Simulation summary

formula, space group, system, method, remark, result
ordered Mg0.5Zn0.5O, #26, "Mg-site Sn (Sn_Mg), alloy with an ordered atomic arrangement", DFT-HSE06, a charge may not be stable, zero-phonon line for hole capture in charge state +1 2.88 eV; relaxation energy for hole capture in charge state +1 0.90 eV; mean energy of the phonons coupled to hole capture by a centre of charge +1 70 meV; lower limit on the Huang–Rhys factor for hole capture by a center of charge +1 12.9; classical barrier height Eb for nonradiative h⁺ capture at q = +1 1.08 eV; PL band maximum ħω_max for radiative capture of a VBM hole in charge state +1 1.98 eV
tungstic oxide, #14, interstitial Ru atom (Ru_i), DD-RSH-CAM, a lower state may be missing; a less sure level; this method missed its lab check on levels, "zero-phonon line for electron capture in charge state +5 2.12 eV; lattice reorganization energy λ (e⁻ capture, initial q = +5) 0.81 eV; mean phonon energy ħω for electron capture at q = +5 74 meV; lower bound on the electron–phonon coupling strength (Huang–Rhys S) for electron capture at defect charge +5 10.9; configuration-coordinate crossing-point barrier for electron capture by the +5 charge state 0.53 eV; emission maximum assuming radiative electron capture by a center of charge +5 1.31 eV"
α-AlF3, R-3c, Ca on Al's site, DFT-HSE06, not checked against measurements, "zero-phonon line for electron capture in charge state 0 9.30 eV; lattice reorganization energy λ (e⁻ capture, initial q = 0) 2.67 eV; mean phonon energy ħω for electron capture at q = 0 70 meV; lower bound on the electron–phonon coupling strength (Huang–Rhys S) for electron capture at defect charge 0 38.2; configuration-coordinate crossing-point barrier for electron capture by the 0 charge state 4.12 eV; emission maximum assuming radiative electron capture by a center of charge 0 6.63 eV"
orthorhombic tantalum(V) nitride, -, "Ta-site Be (Be_Ta), site 8f (6 × N, mean bond length 2.09 Å)", r2SCAN with HSE06 band edges, a charge may not be stable, "zero-phonon line for hole capture in charge state 0 1.47 eV; relaxation energy for hole capture in charge state 0 0.69 eV; mean energy of the phonons coupled to hole capture by a centre of charge 0 87 meV; lower limit on the Huang–Rhys factor for hole capture by a center of charge 0 7.9; classical barrier height Eb for nonradiative h⁺ capture at q = 0 0.22 eV; spectral width of the emission at T = 300 K (h⁺ capture, initial q = 0) 0.60 eV"
rhombohedral lanthanum aluminum oxide, -, Al-site Ag (Ag_Al), DFT-HSE06, -, zero-phonon line for hole capture in charge state -2 3.04 eV; relaxation energy for hole capture in charge state -2 1.71 eV; mean energy of the phonons coupled to hole capture by a centre of charge -2 44 meV; lower limit on the Huang–Rhys factor for hole capture by a center of charge -2 38.9; classical barrier height Eb for nonradiative h⁺ capture at q = -2 0.26 eV; PL band maximum ħω_max for radiative capture of a VBM hole in charge state -2 1.33 eV
HfZrO4, P-1, "Ag on Hf's site, an ordered alloy", r2SCAN with HSE06 band edges, -, "zero-phonon line for hole capture in charge state -3 2.96 eV; relaxation energy for hole capture in charge state -3 0.92 eV; mean energy of the phonons coupled to hole capture by a centre of charge -3 57 meV; classical barrier height Eb for nonradiative h⁺ capture at q = -3 1.13 eV; spectral width of the emission at T = 300 K (h⁺ capture, initial q = -3) 0.60 eV"
B-tantalum(V) oxide, #15, "O-site B (B_O), site 8f (2 × Ta, mean bond length 1.92 Å)", r2SCAN with HSE06 band edges, -, "zero-phonon line for hole capture in charge state 0 3.97 eV; relaxation energy for hole capture in charge state 0 0.67 eV; mean energy of the phonons coupled to hole capture by a centre of charge 0 70 meV; lower limit on the Huang–Rhys factor for hole capture by a center of charge 0 9.6; classical barrier height Eb for nonradiative h⁺ capture at q = 0 4.08 eV; spectral width of the emission at T = 300 K (h⁺ capture, initial q = 0) 0.54 eV"
ordered AlSb0.75As0.25, #215, "Al-site W (W_Al), alloy with an ordered atomic arrangement", DD-RSH-CAM, -, "zero-phonon line for electron capture in charge state +1 0.84 eV; lattice reorganization energy λ (e⁻ capture, initial q = +1) 0.21 eV; mean phonon energy ħω for electron capture at q = +1 23 meV; lower bound on the electron–phonon coupling strength (Huang–Rhys S) for electron capture at defect charge +1 9.2; configuration-coordinate crossing-point barrier for electron capture by the +1 charge state 0.48 eV; emission maximum assuming radiative electron capture by a center of charge +1 0.63 eV"
ordered Ga0.25Al0.75P, #215, "Ga-site Rh (Rh_Ga), alloy with an ordered atomic arrangement", DD-RSH-CAM, -, "zero-phonon line for electron capture in charge state 0 1.32 eV; lattice reorganization energy λ (e⁻ capture, initial q = 0) 0.28 eV; mean phonon energy ħω for electron capture at q = 0 37 meV; lower bound on the electron–phonon coupling strength (Huang–Rhys S) for electron capture at defect charge 0 7.5; configuration-coordinate crossing-point barrier for electron capture by the 0 charge state 0.97 eV; emission maximum assuming radiative electron capture by a center of charge 0 1.04 eV"
rhombohedral barium titanium oxide, -, interstitial P atom (P_i), DFT-HSE06, a lower state may be missing; this method missed its lab check on levels, zero-phonon line for hole capture in charge state +2 3.60 eV; relaxation energy for hole capture in charge state +2 1.17 eV; mean energy of the phonons coupled to hole capture by a centre of charge +2 88 meV; lower limit on the Huang–Rhys factor for hole capture by a center of charge +2 13.3; classical barrier height Eb for nonradiative h⁺ capture at q = +2 1.26 eV; PL band maximum ħω_max for radiative capture of a VBM hole in charge state +2 2.43 eV
ordered Mg0.25Zn0.75Se, #215, "Se-site As (As_Se), alloy with an ordered atomic arrangement", DFT-HSE06, not checked against measurements, "zero-phonon line for electron capture in charge state 0 1.69 eV; lattice reorganization energy λ (e⁻ capture, initial q = 0) 0.50 eV; mean phonon energy ħω for electron capture at q = 0 28 meV; lower bound on the electron–phonon coupling strength (Huang–Rhys S) for electron capture at defect charge 0 18.1; configuration-coordinate crossing-point barrier for electron capture by the 0 charge state 0.70 eV; emission maximum assuming radiative electron capture by a center of charge 0 1.19 eV"
1T-hafnium disulphide, #164, Hf-site Ag (Ag_Hf), DD-RSH-CAM, a lower state may be missing, "zero-phonon line for electron capture in charge state -1 1.16 eV; lattice reorganization energy λ (e⁻ capture, initial q = -1) 0.49 eV; mean phonon energy ħω for electron capture at q = -1 28 meV; lower bound on the electron–phonon coupling strength (Huang–Rhys S) for electron capture at defect charge -1 17.3; configuration-coordinate crossing-point barrier for electron capture by the -1 charge state 0.22 eV; emission maximum assuming radiative electron capture by a center of charge -1 0.66 eV"
zircon (ZrSiO4), -, Zr-site Ge (Ge_Zr), r2SCAN with HSE06 band edges, -, "zero-phonon line for hole capture in charge state -2 3.79 eV; relaxation energy for hole capture in charge state -2 1.03 eV; mean energy of the phonons coupled to hole capture by a centre of charge -2 72 meV; lower limit on the Huang–Rhys factor for hole capture by a center of charge -2 14.2; classical barrier height Eb for nonradiative h⁺ capture at q = -2 1.86 eV; spectral width of the emission at T = 300 K (h⁺ capture, initial q = -2) 0.68 eV"
ordered Ga0.75Al0.25P, #215, "Ga-site Zr (Zr_Ga), alloy with an ordered atomic arrangement", DFT-HSE06, this method missed its lab check on levels, "zero-phonon line for hole capture in charge state 0 1.40 eV; relaxation energy for hole capture in charge state 0 0.11 eV; PL band maximum ħω_max for radiative capture of a VBM hole in charge state 0 1.30 eV; spectral width of the emission at T = 300 K (h⁺ capture, initial q = 0) 0.17 eV"
ordered Ga0.875Al0.125As, #216, "Ga-site Ni (Ni_Ga), chemically ordered alloy, 4a site, 4 As neighbors, mean bond length 2.46 Å", DFT-HSE06, this method missed its lab check on levels, zero-phonon line for electron capture in charge state 0 1.21 eV
ordered AlSb0.125As0.875, #216, "Al-site Ba (Ba_Al), ordered-alloy host, Wyckoff position 16e, coordinated by 4 As atoms (mean bond length 2.48 Å)", DD-RSH-CAM, a charge may not be stable; this method missed its lab check on levels, "zero-phonon line for electron capture in charge state 0 0.98 eV; lattice reorganization energy λ (e⁻ capture, initial q = 0) 0.22 eV; mean phonon energy ħω for electron capture at q = 0 27 meV; configuration-coordinate crossing-point barrier for electron capture by the 0 charge state 0.64 eV; emission maximum assuming radiative electron capture by a center of charge 0 0.76 eV; emission bandwidth at 300 K for electron capture by a center of charge 0 0.26 eV"